Calculated properties

| formula | symmetry | case | method | N(E) within ~0.2 eV of EF [states/eV per atom] |
|---|---|---|---|---|
| rhombohedral RuNi2Cu2 | R-3m | (10-11) surface plane, 8.8 Å thick film | DFT-LDA | 1.187 |